formula	space group	system	method	calculated smallest direct gap [eV]
Li2O (lithium oxide)	Fm-3m, cubic	+3.6% (110) biaxial strain	WC	4.496